Calculated properties

Calculations on SiH3Cl* dissociation into SiH2Cl* and H* on Si-terminated NbSi2(10-12) with 5.2 preadsorbed I atoms per nm² (in-plane cell area 1.53 nm²) with RPBE//rev-vdW-DF2 (remark: the saddle has no imaginary mode on a rigid slab; the layer rearranges into a higher form than its reference, and a lower one may exist; getting through the layer probably has a higher barrier) yield a reverse reaction barrier with respect to separately adsorbed products of 0.66 eV and a transition-state energy relative to the gas-phase reactant of 0.54 eV. With RPBE//rev-vdW-DF2, we obtain for the dissociation of adsorbed AlH(CH3)2 into adsorbed AlH(CH3) and CH3 on mixed Al/Ir-terminated IrAl(110) precovered with 3.9 aluminum atoms per nm² (in-plane cell area 1.02 nm²) (remark: an adsorbed state may be short-lived; the saddle is mainly another motion than the bond's breaking) a reverse reaction barrier with respect to separately adsorbed products of 1.78 eV. With optB88-vdW//rev-vdW-DF2, we obtain for the reaction Ir(cyclo[CCHCHCHCH])* → Ir* + cyclo[CCHCHCHCH]* on Si-terminated IrSi(011) (axes b < a < c) precovered with 15.3 Si per nm² (in-plane cell area 1.57 nm²) (remark: the same calculation in rev-vdW-DF2 missed its lab check on clean surfaces' barriers; the surface itself rearranges; an adsorbed state may be short-lived; the saddle has no imaginary mode on a rigid slab; the layer is metastable) a reverse reaction barrier with respect to separately adsorbed products of 1.60 eV. Calculations on the reaction Ru(dmpd)* → Ru* + dmpd* on Ru(10-15) precovered with 13.3 O per nm² (1.35 nm² cell, dmpd: 2,4-dimethylpentadienyl) with rev-vdW-DF2 (remark: this method missed its lab check on clean surfaces' barriers; the layer rearranges into a higher form than its reference, and a lower one may exist; the surface itself rearranges; the search may have missed a lower arrangement of the layer; only an estimate, as no saddle converged) yield a reverse reaction barrier with respect to separately adsorbed products of 2.23 eV. With r²SCAN+rVV10//rev-vdW-DF2, we obtain for CH3CH2I* → CH3CHI* + H* on ethylbenzene-precovered Mo(110) (1.7 molecules/nm²) (1.75 nm² cell, PhEt: ethylbenzene) (remark: the same calculation in rev-vdW-DF2 missed its lab check on clean surfaces' barriers; an adsorbed state may be short-lived; the barrier may be far too high, as the path may not begin at the reactant's lowest pose; the layer rearranges into a higher form than its reference, and a lower one may exist; the search may have missed a lower arrangement of the layer; the path may rise further; only an estimate, as no saddle converged; further bonds break past the saddle; the top lies below the separated reactants or products) a reverse reaction barrier with respect to separately adsorbed products of -1.27 eV. With r²SCAN+rVV10//rev-vdW-DF2, we obtain for SiH3Cl* → SiH2Cl* + H* on Co/Si-terminated CoSi(100) with 4.3 preadsorbed PF3 per nm² (in-plane cell area 1.17 nm²) (remark: the same calculation in rev-vdW-DF2 missed its lab check on clean surfaces' barriers; the slab's lower magnetic state isn't used) a reverse reaction barrier with respect to separately adsorbed products of 0.12 eV, a transition-state energy relative to the gas-phase reactant of -1.23 eV and a ΔE_TS relative to the clean surface (gas-phase reference for both) of 0.17 eV. Calculations on the reaction OH* → H* + O* on Si-terminated tetragonal WSi2(112) precovered with 14.5 O per nm² (in-plane cell area 1.24 nm²) with r²SCAN+rVV10//rev-vdW-DF2 (remark: the same calculation in rev-vdW-DF2 missed its lab check on clean surfaces' barriers; the surface itself rearranges; the layer rearranges into a lower form than its reference; the layer rearranges into a higher form than its reference, and a lower one may exist; the layer has a lower arrangement that the search missed; may include a further rebuilding of the surface) yield a reverse reaction barrier with respect to separately adsorbed products of 2.27 eV. With rev-vdW-DF2, we obtain for HCHO* dissociation to CH2* and O* on Ir(111) with 1.9 preadsorbed methylcyclopentadienyl groups per nm² (in-plane cell area 1.61 nm²) (remark: this method missed its lab check on clean surfaces' barriers; an adsorbed state may be short-lived) a reverse reaction barrier with respect to separately adsorbed products of 1.17 eV.